LaSc2Ga2 (space group I4/mmm), Nb substituting for Sc, 1 in 10 by optB88-vdW (remark: doubtful: it includes the strain energy of another functional's geometry) => substitution energy 0.75 eV
Ca2Ag2BiSb (calcium silver bismuth antimonide) (space group Pmc21, No. 26) by DFT (LDA) => energy of formation -0.68 eV per atom